First-principles data

r2SCAN+rVV10 predicts that a surface Hf atom (bonded to 6 O, and to O of the adsorbate; 1.3 Å below the adsorbate-free surface's top heavy atom) beside intact adsorbed EtCOOH on clean monoclinic HfO2(-111) slab (areal coverage of 0.76 per square nanometer) (remark: at best metastable, as a reacted form is lower; a bond of the surface opens) has a smallest bonded Hf–O distance of 2.03 angstrom, a length of the longest hafnium–oxygen bond of 2.19 angstrom and a d(Hf–O_ads) of 2.21 angstrom.